{"formula": "substitutional P at the Ti site 4.6 Å below the Si/Ti-terminated C54-TiSi2(131) surface", "case": "lattice parameters a < b < c", "xc": "r²SCAN+rVV10 on rescaled rev-vdW-DF2 geometries", "remark": "the same calculation in rev-vdW-DF2 missed its lab check on pure metals", "E_subst for P replacing Ti, with μ(P) = E(PH3, gas) − (3/2)E(H2, gas) and μ(Ti) = E(solid Ti) per atom [eV]": 3.88}
{"formula": "corundum (aluminum(III) oxide)", "case": "complex formed by La on the Al site and the H interstitial, charge -1, C1 symmetry, local vibrational mode: the highest of 3", "xc": "PBEsol at r²SCAN's lattice", "harmonic vibrational frequency (80-site supercell, single k-point) [cm-1]": 1949}
{"formula": "OsAl", "sg": "Pm-3m, cubic", "case": "Cl interstitial migration", "xc": "DFT-r2SCAN", "remark": "not checked against measurements; the small cell strains the saddle, raising its energy; the barrier differs much at the rougher settings that chose the path", "migration energy for three-dimensional diffusion excluding zero-point energy [eV]": 1.05, "Em (3D diffusion, with ZPE) [eV]": 1.03}
{"formula": "amorphous InGaZnO4 (cooled at 270 K/ps)", "case": "Zn atom (neighbours O at 1.86, 1.87, 1.94 and 2.34 Å; nearest metal In at 3.03 Å), defect-free, quenched sample 8", "xc": "LAK ΔSCF on r²SCAN geometries", "remark": "not checked against measurements; a learned potential made the glass", "Zn 2p XPS binding energy shift vs. the mean over Zn atoms in the defect-free film [eV]": -0.16}
{"formula": "gas-phase reaction SiH3N(CH3)2 + HI → SiH2IN(CH3)2 + H2", "xc": "ωB97X-D3(BJ)", "Δ‡S at 298 K and 1 bar (singlet PES, referenced to separated reactants) [J/(mol K)]": -148.7, "ZPE(TS) − ΣZPE(isolated reactants) for the singlet path [kJ mol⁻¹]": 7.6}
{"formula": "neutral complex [WO2(C2H4O2)2(OH)2] in water", "case": "octahedral, singlet, ligand bound by 2 carboxyl O, protonated at carboxyl O ×2; ligand, in any protonation state: acetate", "xc": "B3LYP-D4/C-PCM with 12 explicit outer waters", "average W–O(carboxyl) bond length [Å]": 2.302, "mean W–oxo bond distance [Å]": 1.742, "mean tungsten–oxygen distance for coordinated OH⁻ [Å]": 1.950, "number of H-bonds donated by the solute to the outer waters": 2, "H-bond count with outer waters (solute as acceptor)": 4}
{"formula": "Si–N bond cleavage in Si(NH2)3-NH2 (a silicon nitride cluster model) by HF2⁻ with NH4⁺ in aqueous solution", "case": "with 3 extra water molecules treated explicitly, 1 mol L⁻¹ preassembled etchant, via an associative pathway", "xc": "LC-ωPBE-D3(BJ)/SMD//B3LYP-D4", "remark": "this method missed its lab check; the change with temperature is unreliable; ωB97M-V's Si-N barriers are far below those from measured etch rates", "log10(k_Eyring/s⁻¹) per bond at 80 °C with 1 mol/L pre-associated etchant": 7.9}
{"formula": "Mg_3/graphene", "case": "no reaction with the surface", "xc": "r²SCAN+rVV10", "remark": "this method missed its lab check; the heaped form may be barely stable, or a saddle", "energy of the heaped or upright form less the flat-lying form [eV]": 0.12}
{"formula": "electron-induced dipolar dissociation of gaseous SiF3(SH) into SiF3⁺ and SH⁻", "xc": "CCSD(T)//ωB97X-D3(BJ)", "remark": "not checked against measurements", "Eth (thermochemical, 0 K) [eV]": 10.97}
{"formula": "β-Si3N4", "sg": "P63/m", "case": "C on N's site next to P on Si's site, charge +1, Cs symmetry, atom: the defect's C, with 1 P and 2 Si as neighbours", "xc": "HSE06 at r²SCAN's lattice", "ωE (stiffest axis, all other atoms clamped) [cm-1]": 914}
{"formula": "bond scission of adsorbed AlHF2 that gives AlHF* and F* on iridium (111)", "xc": "harmonic transition-state theory on rev-vdW-DF2", "remark": "this method missed its lab check on barriers; the barrier may be too low, as DFT didn't follow the whole path; the barrier may be far too high, as the path may not begin at the reactant's lowest pose", "log10 of the reactive sticking probability at 300 °C": -4.0}
{"formula": "the gas-phase dissociative electron attachment e⁻ + WH2Cl3 → WH2Cl2 + Cl⁻", "xc": "B2GP-PLYP-D3(BJ)//ωB97X-D3(BJ)", "remark": "not checked against measurements; a structure keeps a stray imaginary mode", "Eth (thermochemical, 0 K) [eV]": 0.13}
{"formula": "(-111) surface of β-ZrF4", "case": "reaction Zr(CH3)3* + F* + CH4(g) → Zr(CH3)4* + HF(g) at a top Zr atom (originally bonded to 6 F), A = 1.80 nm² per surface cell", "xc": "rev-vdW-DF2//r²SCAN+rVV10", "remark": "not checked against measurements", "energy change on ligand uptake [eV]": 3.39}
{"formula": "lone potassium atom on a free-standing one-layer 1H-TaS2 membrane with one vacant S column (two S atoms missing)", "xc": "rev-vdW-DF2", "remark": "the same calculation in r2SCAN+rVV10 missed its lab check", "relative energy of the permeation transition state (reference: isolated atom) [eV]": 1.22, "ΔETS for passing through the sheet (ref. bulk K) [eV]": 2.05, "energy at the top of the pass-through path measured from the adatom state on the pristine monolayer [eV]": 4.62}
{"formula": "NH3 adsorbed on 4H-SiC(0001), with one OH on each top Si atom", "case": "coverage 1.02 per nm², intact", "xc": "RPBE-D3//r²SCAN+rVV10", "remark": "not checked against measurements; an idealized termination", "Ead (negative values indicate attraction to the surface) [eV]": -0.37}
{"formula": "gas-phase reaction ZnEt2(AsH3) → ZnEt2 + AsH3", "xc": "PBE0-D3(BJ)", "remark": "not checked against measurements; a ligand is only loosely held", "bond-breaking enthalpy at 298 K [kJ mol⁻¹]": 12.2, "reaction entropy ΔSr (298 K, 1 bar) [J/(mol K)]": 116}
{"formula": "rhombohedral perovskite lanthanum aluminium oxide", "case": "Mg on the Al site, energetically preferred configuration in each charge state", "xc": "DFT-HSE06", "remark": "not checked against measurements", "E(+/0) - E_VBM [eV]": 0.22}
{"formula": "gaseous ReI3⁻", "case": "sextet, anion of: rhenium triiodide", "xc": "PBE0-D3(BJ)//ωB97X-D3(BJ)", "ΔE_elec (quartet − sextet) [eV]": 0.63}
{"formula": "an isolated pair of neutral B and Sc atoms", "case": "lowest electronic state found, head-on collision, by centre-of-mass energy", "xc": "scalar-relativistic MP2", "remark": "not checked against measurements", "turning-point distance for a collision energy of 1000 eV [Å]": 0.3044, "turning-point distance for a collision energy of 3000 eV [Å]": 0.1793}
{"formula": "gaseous TaO(OMe)", "case": "name: methoxooxotantalum", "xc": "ωB97M-V//ωB97X-D3(BJ)", "remark": "spin-contaminated", "Ta 6s AO contribution to the ionized MO (vertical ionization) [%]": 60, "Ta 5d AO contribution to the ionized MO (vertical ionization) [%]": 31, "residual weight of the vertically ionized orbital after projecting out the occupied free-atom shells [%]": 6, "root-mean-square orbital radius r_rms of the electron removed by vertical ionization [Å]": 1.7}
{"formula": "amorphous multicomponent oxide with In, Ga and Zn cations in a mole ratio of 2:1:1", "case": "O atom (bonded to 2 In and 1 Ga; 2.40 Å from the defect) at interstitial H (charge +1; as a hydroxyl; nearest metals Ga at 2.5 Å, In at 2.7 Å, In at 3.0 Å, In at 3.3 Å and Zn at 3.5 Å)", "xc": "DFT-r2SCAN", "remark": "such values missed their lab check; a learned potential made the glass", "¹⁷O NMR quadrupolar coupling parameter C_Q [MHz]": 4.83, "EFG asymmetry parameter η": 0.78}
{"formula": "clean (-111) face of HfO2 in the monoclinic phase", "case": "surface Hf atom (bonded to 6 O, and to Cl of the adsorbate; 1.4 Å below the adsorbate-free surface's top heavy atom; one of 4 alike) beside intact adsorbed ZrCl4, surface coverage 0.76 nm⁻²", "xc": "r²SCAN+rVV10", "remark": "partly dissociated, with a bond stretched by over 18%", "length of the shortest hafnium–oxygen bond [Å]": 2.08, "maximum Hf–O bond length [Å]": 2.17, "substrate–adsorbate bond distance d(Hf–Cl) [Å]": 2.73}
{"formula": "wurtzite AlN alloyed with Ga and Gd at 16.7% and 16.7% of the cation sites, respectively", "case": "zero stress, single Al32Ga8Gd8N48 SQS, monodomain state", "xc": "DFT (LDA)", "remark": "not checked against measurements", "elastic constant C11 [GPa]": 298, "elastic constant C12 [GPa]": 139, "elastic constant C13 [GPa]": 118, "elastic constant C33 [GPa]": 294, "elastic constant C44 [GPa]": 83}
{"formula": "contact between two (001) faces of CoSi in the B20 structure with 7.8 fluorine atoms per square nanometer in between", "case": "listed in order from bottom to top, close-packed rows aligned in plane", "xc": "DFT-PBEsol", "remark": "the same calculation in r2SCAN missed its lab check; an idealized interface; the parted faces rebuild", "W_sep at the weakest cut [J m⁻²]": 0.61}
{"formula": "bare W(110)", "case": "reaction Mo(cht)(CO)3 → Mo(cht)(CO)2* + CO* (Mo(cht)(CO)3 = tricarbonyl(cycloheptatriene)molybdenum) at a full inhibitor layer of 3-hexyne (bound by hexyne → C6H9* + ½ H2; 3.4 per nm²), 1.48 nm² cell", "xc": "optB88-vdW//r²SCAN+rVV10", "remark": "not checked against measurements; an unconfirmed saddle", "ETS relative to the separated reactants [eV]": 1.11, "ETS − EIS, with the adsorbed state as initial state (IS) [eV]": 1.85, "transition-state destabilization by the inhibitor (positive if raised), inhibited minus uninhibited surface at their respective best sites [eV]": 5.93}
{"formula": "cyclo[C(CHCH3)CHCHCHCH]* + O* → cyclo[C(CHCH2)CHCHCHCH]* + OH* on Ru(10-11)", "xc": "RPBE//rev-vdW-DF2", "remark": "not checked against measurements", "reaction energy E_rxn, non-interacting separate adsorbates [eV]": 0.35}
{"formula": "aqueous-phase Si–O bond cleavage by H2O in a Si(CH3)2(OH)-OSi(OH)3 cluster model of low-k organosilicate glass", "case": "neat H₂O, 3 added explicit H₂O, associative route other than the lowest-lying one located", "xc": "r²SCAN-D4/SMD//B3LYP-D4", "remark": "this method missed its lab check", "free energy of activation ΔG_act (25 °C, max. rise from reactants or any prior minimum) [kJ mol⁻¹]": 123.9}
{"formula": "clean Si(001)-2×1 with a single Sn atom immediately beneath the site", "case": "reaction AsH3(g) → AsH2* + H* (dissociative adsorption) at the two atoms of one dimer (bare Si and bare Si), lateral cell area of 2.36 nm²", "xc": "r²SCAN+rVV10", "remark": "not checked against measurements; the adsorbed state is at another site", "E_ads before reaction (negative = bound) [eV]": -1.01}
{"formula": "transition state of the gas-phase ligand metathesis of SiH2Cl2 with AlI3 yielding SiHCl2I and AlHI2", "case": "singlet PES", "xc": "ωB97X-D3(BJ)", "imag. freq. (abs. value) [cm-1]": 116, "silicon–aluminum interatomic distance for the additional bond joining the reactants [Å]": 3.06, "order of the additional silicon-aluminum bond between the two reacting species from Mayer analysis": 0.13, "Hirshfeld charge of the first reactant fragment [e]": -0.07}
{"formula": "the aqueous cleavage of the Si-O bond of Si(OSiH3)F2-OSiH3 (a cluster model of SiO2) by HF", "case": "4 further explicit waters, etchant at 1 mol/L, associative path", "xc": "ωB97M-V/SMD//B3LYP-D4", "remark": "this method missed its lab check", "gas-phase electronic component of the free-energy barrier at 25 °C [kJ mol⁻¹]": 38.0, "contribution of implicit solvation to the free energy of activation at 25 °C [kJ mol⁻¹]": -67.3, "zero-point energy contribution to the Gibbs free energy of activation at 25 °C [kJ mol⁻¹]": 9.8, "thermal enthalpy part of the Gibbs energy barrier at 25 °C [kJ mol⁻¹]": -3.2, "-TΔS term in the Gibbs free energy barrier at 25 °C [kJ mol⁻¹]": 65.0}
{"formula": "gaseous W(O)Me2", "case": "name: dimethyloxotungsten", "xc": "CCSD(T)//ωB97X-D3(BJ)", "remark": "not checked against measurements", "VDE (anion) [eV]": 1.22}
{"formula": "gas-phase oxidative addition CoCp(CO) + H2 → CoH2Cp(CO)", "xc": "ωB97X-D3(BJ)", "S(TS) − ΣS(isolated starting reactants) at 298 K and 1 bar for step 2 of 2 on the singlet path [J/(mol K)]": -137.6, "zero-point energy contribution to the transition-state enthalpy relative to the separated reactants (singlet pathway, step 2 of 2) [kJ mol⁻¹]": 15.8}